crystal, system, method, remark, shortest bond length O-Al [Å], longest bond length O-Al [Å]
amorphous Al2O3 with 7.2 OH per nm², "surface O atom (bonded to 3 Al; 3.0 Å below the adsorbate-free surface's top heavy atom) beside intact adsorbed Si(nPr)Cl3, coverage 0.90 per nm²", r2SCAN+rVV10, "one small patch, and a learned potential made the glass; the surface is metastable, as it has a lower form; at best metastable, as a reacted form is lower; a bond of the surface opens", 1.75, 1.85